[HSEsol] (11-20) Hg2SeTe surface [R3m, no. 160], 9.0 Å film: theoretical min. direct gap = 1.175 eV
[PBE] (010) MnNa2Cl4 surface [Pbam, no. 55], 12.0 Å film: ⟨dNN⟩ = 2.584 Å, vertical distance between the film's topmost and bottommost nuclei = 10.65 Å, minimum interatomic distance = 2.434 Å
[r2SCAN] (11-20) Ni2LaSi surface [R-3m, no. 166], 6.0 Å film: ⟨dNN⟩ = 2.432 Å, vertical distance between the film's topmost and bottommost nuclei = 4.261 Å, minimum interatomic distance = 2.269 Å
[PBEsol] Mg3F2Br4 [I4/mmm, no. 139]: cell length a = 7.723 Å, cell parameter along the c axis = 7.567 Å, crystal density = 3.168 g/cm^3, ⟨dNN⟩ = 2.258 Å, minimum interatomic distance = 1.892 Å